[PBE+D3(BJ)] rhombohedral bismuth selenide in R3̄m, nanosheet, 1 layer thick: conduction-band effective mass = 0.11 m0
[vdW-DF2] 3R-molybdenum disulfide in R3m, nanosheet, 1 layer thick: conduction-band effective mass = 0.52 m0
[PBEsol] rhombohedral NaLiTa₂O₆ in R3: conduction-band effective mass = 2.38 m0
[GLLB-SC] monoclinic Zn₃STe₂ in Cm: conduction-band effective mass = 0.13 m0
[PBE] HgGa2Se4 in C2: conduction-band effective mass = 0.12 m0
[PBEsol] monoclinic OsRu₃P₈ in C2/m: conduction-band effective mass = 0.71 m0
[PBE] Cs2Li2Br3Cl in P4mm: conduction-band effective mass = 0.38 m0
[optB88-vdW] Al2SeS in P63mc: conduction-band effective mass = 0.49 m0
[PBE] CsRb3K2Br6 in Cmmm: conduction-band effective mass = 0.34 m0
[r2SCAN] monoclinic lithium niobate in C2/m (remark: doubtful): conduction-band effective mass = 1.42 m0
[r²SCAN+D3(BJ)] rhombohedral MoSeTe in R3m: conduction-band effective mass = 0.59 m0
[rev-vdW-DF2] rhombohedral GeTiO₃ in R3̄: conduction-band effective mass = 1.58 m0
[PBE] monoclinic Al₂InGa₃As₄N₂ in Cm: conduction-band effective mass = 0.08 m0
[r2SCAN] Pb₂SeSO₆, nanosheet (remark: doubtful): conduction-band effective mass = 1.55 m0
[r²SCAN+D3(BJ)] InAlGaSbAs2 in C2: conduction-band effective mass = 0.05 m0
[PBEsol+D3] orthorhombic MgSn₃O₄ in Amm2: conduction-band effective mass = 0.29 m0